First-principles data

Formula  Space group  Case  Functional  Result  observed
Cu3Au-type TiIr₃  -  (001) biaxial strain, ε_∥ = +2%, ε_⊥ = 0  OFR2  DOS near E_F (about ±0.2 eV) 0.729 states/eV per atom; average Fermi velocity 4.541 10⁵ m/s; E_strain 23.54 meV per atom; mean in-plane stress σ_∥ (positive = tensile) 13.02 GPa  -
Fe₅Al₄Si  No. 123  under biaxial strain of -1.5% in the (110) plane  PET-OMat-S (machine-learned potential)  E_strain 6.149 meV per atom; mean in-plane stress σ_∥ (positive = tensile) -5.918 GPa  -
Ti₂TaCu₆  No. 191  -  mBEEF  volume 13 A^3/atom  -
CuSnO2  P63/mmc  -  r2SCAN meta-GGA  net spin moment 0.3 Bohr magnetons per atom  -
CoNi₃Si₈  No. 221  ε_[110] = -1.5%, uniaxial  HSE06 hybrid DFT  DOS near E_F (about ±0.4 eV) 0.105 states/eV per atom  -
La2Ag3Si  Pmm2  on the lattice of La2Pt3Si  AM05  DOS near E_F (about ±0.2 eV) 0.712 states/eV per atom  -
zinc-blende CdS  -  strained +1.5% in shear between [110] and [001]  r2SCAN meta-GGA  calculated smallest valence-to-conduction band gap at the same k-point 1.501 eV  unstrained CdS (zincblende, F-43m): band gap 2.46 eV (300 K, direct)
Mo4Ru  I4/m  -  r2SCAN meta-GGA  ρ 10.54 g/cc; mean distance to the closest neighbouring atom 2.665 Å; a-axis length 6.988 Å; cell length c 3.127 Å; average nearest-neighbor distance at the 14-coordinate Ru site 2.892 Å  -